DFT results

Q: What does r2SCAN meta-GGA give for a (110) film of K2NiO2 (about 11 Å thick)?
A: The VBM depth below vacuum is 4.3 eV.

Task: estimate the BLYP result for HgCdTe2(110) (I-42d) (6.9 Å film).
Answer: VBM depth below vacuum 4.8 eV